First-principles data

The reaction Mo(CO)6 → Mo(CO)6* (between the inhibitors) at a full inhibitor layer of butyl(dimethylamino)dimethylsilane (bound by SiMe2(nBu)(NMe2) → SiC8H20N* + ½ H2; 2.0 per nm²) on clean W(110) (1.48 nm² periodic slab model) was studied in optB88-vdW//r²SCAN+rVV10 (remark: not checked against measurements; the inhibitors move aside, over an unknown barrier), where its energy of the adsorbed products relative to the separated reactants equals -2.93 eV.
the reaction Ir(hfac)(CO)2* + O* → Ir(CF3C(O)CC(CF3)O)(CO)2* + OH* on Ir(111) (hfac: hexafluoroacetylacetonate) was studied in optB88-vdW//rev-vdW-DF2 (remark: this method puts whole depositions too far uphill), where its reaction energy with each species adsorbed separately equals 0.26 eV.
Within optB88-vdW//rev-vdW-DF2, the reaction Ti(N(CH3)2)2Cl2* + H* → Ti(N(CH3)2)Cl2* + HN(CH3)2* on Al-terminated γ-TiAl(110) (remark: this method puts whole depositions too far uphill) is found to have a reaction energy with each species adsorbed separately of 0.47 eV.
Within r²SCAN+rVV10, the reaction ZrCl4 → ZrCl3* + Cl* on bare TiN(100) surface (1.16 nm² periodic slab model) (remark: not checked against measurements) is found to have an energy of the adsorbed products relative to the separated reactants of -2.44 eV.
Within RPBE//rev-vdW-DF2, the elementary step CHNH₂* + * → CHNH* + H* on TaSi₂(101̄2) with Si termination (remark: not checked against measurements; the surface itself rearranges) is found to have a reaction energy with each species adsorbed separately of -0.20 eV.
Within RPBE//rev-vdW-DF2, the elementary step CH₃C(CH)NCHCHNC(CH₃)CH₃* → CH₃C(CH)NCHCHNC(CH₂)CH₃* + H* at the Al/Ni-terminated (110) surface of NiAl (remark: not checked against measurements) is found to have a reaction energy with each species adsorbed separately of 0.44 eV.
Within RPBE//rev-vdW-DF2, the elementary step CO₂* + * → CO* + O* on CoSi₂(111) with Si termination (remark: not checked against measurements) is found to have a reaction energy with each species adsorbed separately of -0.35 eV.
the elementary step CH₃N(CH₂)CH₃* → CH₃N(CH₂)CH₂* + H* at the Al/Rh-terminated (110) surface of RhAl was studied in optB88-vdW//rev-vdW-DF2 (remark: not checked against measurements), where its reaction energy with each species adsorbed separately equals 0.06 eV.
Within optB88-vdW//rev-vdW-DF2, the reaction SiH2OCH(CH2N(CH3)2)(CH3)* → dmap* + SiH2* on Ni/Si-terminated NiSi(010) (axes b < a < c) (dmap: 1-dimethylamino-2-propoxide) (remark: not checked against measurements) is found to have a reaction energy with each species adsorbed separately of -0.74 eV.
the reaction cyclo[CCH(O)CHCHCHCH2]* → cyclo[CCH(O)CHCHCHCH]* + H* on Rh(211) was studied in RPBE//rev-vdW-DF2 (remark: not checked against measurements), where its reaction energy with each species adsorbed separately equals -0.24 eV.
The reaction Si-CH3 + HF → Si-F + CH4 of one molecule with one Si-CH3 bond in organosilicate glass (SiCOH) with CH3/Si = 2/3 (Si₂₇C₁₈O₄₅H₅₄ model) (attack on Si bonded to 3 O and 1 C, cleaving one typical 1.84 Å bond to C that carries 3 H and 1 Si, at 110°, 111° and 111° to that bond) was studied in rev-vdW-DF2 on r²SCAN+rVV10 geometries (remark: the same calculation in r2SCAN+rVV10 missed its lab check on reaction energies; the glass is a bond-switching model), where its reaction energy (relative to the gas-phase molecule and pristine glass, by-product in the gas phase, negative if exothermic) equals -1.31 eV.
the reaction PH2* → PH* + H* on Ru/Si-terminated CsCl-type RuSi(110) was studied in RPBE//rev-vdW-DF2 (remark: not checked against measurements), where its reaction energy with each species adsorbed separately equals 0.41 eV.
The reaction O-H* + Hf(NMe2)4 → O-Hf(NMe2)3* + HNMe2 (Hf(NMe2)4 = tetrakis(dimethylamido)hafnium) at a full inhibitor layer of trimethoxy(phenyl)silane (bound by SiPh(OMe)3 + H* → SiC8H11O2* + CH4O; 2.1 per nm²), less one molecule per cell, on amorphous SiO2 with 4.1 OH per nm² (1.45 nm² cell) was studied in rev-vdW-DF2//r²SCAN+rVV10 (remark: not checked against measurements; one patch of a glass that a learned potential made; the reference layer relaxed to a lower form; the slab has a lower form), where its energy of the adsorbed products relative to the separated reactants equals -1.91 eV and its reaction energy from the separated reactants to the separated products equals -1.37 eV.
the dissociation of Ta(NH)Br₃* into Ta(NH)Br₂* and Br* on N-terminated ε-TaN(101̄1) was studied in optB88-vdW//rev-vdW-DF2 (remark: this method puts whole depositions too far uphill), where its reaction energy with each species adsorbed separately equals -1.17 eV.
Within RPBE//rev-vdW-DF2, CO₂* → CO* + O* on Mo(321) (remark: not checked against measurements) is found to have a reaction energy with each species adsorbed separately of -1.24 eV.
Within rev-vdW-DF2, H atom transfer from adsorbed CH₃ to the Si-terminated C54-TiSi₂(111) surface, leaving CH₂* (remark: not checked against measurements) is found to have a reaction energy with each species adsorbed separately of 0.33 eV.
c-[C(C(CH)(CH₃))CHCHC(CH₂)CHCH]* → c-[C(C(C)(CH₃))CHCHC(CH₂)CHCH]* + H* on Ru(0001) was studied in r²SCAN+rVV10//rev-vdW-DF2 (remark: not checked against measurements), where its reaction energy with each species adsorbed separately equals -0.38 eV.
bond cleavage in adsorbed CHCCH yielding CHCC* + H* on the Mo/Si termination of tetragonal MoSi₂(110) was studied in rev-vdW-DF2 (remark: not checked against measurements), where its reaction energy with each species adsorbed separately equals 0.95 eV.
the reaction Al(CH3)2(Cp)* → Al(CH3)(Cp)* + CH3* on Al/Ir-terminated IrAl(110) was studied in rev-vdW-DF2 (remark: this method puts whole depositions too far uphill), where its reaction energy with each species adsorbed separately equals -0.27 eV.
Within r²SCAN+rVV10, the reaction Si-N + NH3 → Si-NH2 + H-N of one molecule with one Si-N bond in a-SiCN:H with 21 at.% H (modeled as Si₄₆N₃₂C₂₆H₂₈) (one site selected as typical, initial bond length 1.86 Å, attacked Si linked to 2 N and 2 C, leaving-group N to 3 Si at 117° and 128° to the bond being broken) (remark: this method missed its lab check on reaction energies; the glass is a bond-switching model; other bonds change too; this glass's gap and easiest reactions may be those of defects; counted from a lower form of the glass) is found to have a net reaction energy E_rxn (reference: molecule in vacuum and empty glass matrix, negative values favorable) of 1.12 eV.
the reaction SiBrI3* → SiBrI2* + I* on Si-terminated NbSi2(10-12) was studied in optB88-vdW//rev-vdW-DF2 (remark: not checked against measurements), where its reaction energy with each species adsorbed separately equals -1.57 eV.
the reaction SiClI* → SiI* + Cl* on Si-terminated tetragonal WSi2(112) was studied in RPBE//rev-vdW-DF2 (remark: not checked against measurements), where its reaction energy with each species adsorbed separately equals -0.46 eV.
The reaction SiCl2* → SiCl* + Cl* (decomposition of an adsorbed fragment; the group's Cl moves to a surface Si atom that is two bonds from its site) bridging the two atoms of one dimer (Si and Si) on otherwise clean Si0.5Ge0.5(001)-2×1, strained to the lattice of Si (−2.0%) (2.36 nm² cell) was studied in HSE06-D3(BJ)//r²SCAN+rVV10 (remark: not checked against measurements; one random arrangement of the alloy), where its reaction energy, E(products) − E(reactants) equals 0.04 eV and its reaction energy into the product at the optimal site identified equals 0.07 eV.
Within ωB97M-V//r²SCAN+rVV10, the reaction N-H* + TaCl5 → N-TaCl4* + HCl on amorphous Si3N4 with 4.3 NH2 and 4.3 NH per nm² (1.16 nm² cell) (remark: not checked against measurements; its edge-sharing tetrahedra may be unusually reactive; one patch of a glass that a learned potential made; the adsorbed by-product has given its proton to another atom; the slab has a lower form) is found to have an energy of the adsorbed products relative to the separated reactants of -1.44 eV and a product desorption energy of 0.48 eV.